{"compound": "ScPd2Ga", "space_group": "No. 194", "method": "optB88-vdW", "remark": "doubtful: it includes the strain energy of another functional's geometry", "energy of formation [eV per atom]": -0.82}
{"compound": "ordered GeS1.5Te0.5", "system": "nanosheet", "method": "LDA", "density of states within about 0.4 eV of the Fermi level [states/eV per atom]": 0.233}
{"compound": "SrPdSb", "space_group": "No. 187", "method": "HSE06", "computed band gap [eV]": 0.00}
{"compound": "Hf2Zr3N4", "space_group": "No. 164", "method": "MACE-MPA-0 (machine-learned potential)", "volume [Å³ per atom]": 13.3}